Calculated properties

Crystal; Symmetry; System; Theory; Remark; Result
La6Sn2NO; Fm-3m; C substituting for O, 1 in 4; DFT-PBEsol; doubtful; density of states within about 0.4 eV of the Fermi level 0.674 states/eV per atom
Hf3Cr2Mn7; C2/m; -; DFT (r2SCAN); doubtful; "density of states within about 0.4 eV of the Fermi level 0.803 states/eV per atom; spin polarisation near the Fermi level -15.56 %"
In2Mg3Ni2; R-3m; neutral Ni on the Mg site (NiMg) (14-fold site), periodic cell with 28 atoms; AM05; -; density of states within about 0.4 eV of the Fermi level 0.382 states/eV per atom
Mg6RhIn2; P31m; -; r2SCAN-L; doubtful; density of states within about 0.4 eV of the Fermi level 0.378 states/eV per atom